Computed values

| crystal | system | theory | remark | ΔG‡(TS2, H transfer) measured from the separated reactants at 25 °C [kJ/mol] |
|---|---|---|---|---|
| oxidation of the silicon model compound Si(SiH<sub>3</sub>)(OH)<sub>2</sub>–H at the Si–H bond with AcOOH in water | stepwise oxidative pathway, 1 M etchant, 3 added explicit waters | PBE0-D3(BJ)/SMD//B3LYP-D4 | this method missed its lab check; in ωB97M-V/SMD it lies below a neighboring minimum, so is no barrier from that side | 44.1 |